Calculated properties

With r2SCAN with spin–orbit coupling, we obtain for electron carriers in BaAsF7 in P-1 a Seebeck coefficient at 600 K (doping 1e+18 per cm³) of -584 μV/K, a Seebeck coefficient at 600 K (doping 1e+19 per cm³) of -387 μV/K, a Seebeck coefficient at 600 K (doping 1e+20 per cm³) of -198 μV/K and a Seebeck coefficient at 600 K (doping 1e+21 per cm³) of -57 μV/K. With r2SCAN, we obtain for RbClO3 in R3m an isochoric specific heat at 298 K of 0.554 J/(g K). With r2SCAN, we obtain for Ru2Eu5O12 in C2/m a vibrational free energy (50 K) of 58 meV/atom, a vibrational free energy (100 K) of 56 meV/atom, a vibrational free energy (200 K) of 46 meV/atom, a vibrational free energy (298 K) of 28 meV/atom, a vibrational free energy (600 K) of -66 meV/atom and a vibrational free energy (1000 K) of -246 meV/atom. With r2SCAN, we obtain for Mo2C in P-31m a superconducting temperature at other mu star (0.10) of 18 K and a superconducting temperature at other mu star (0.16) of 13 K.